crystal  system  method  Bader charge of Zr (one atom 3.8 Å from the defect's centre) [e]
monoclinic ZrO2  F–Sr complex (F_i–Sr_Zr), charge state -3  DFT-r2SCAN  2.66